BaZn2Sb2 (Pnma) by DFT (r2SCAN) → volume 28 Å³/atom
BiFeS2Cl (Pnma) by DFT (r2SCAN) → volume 22 Å³/atom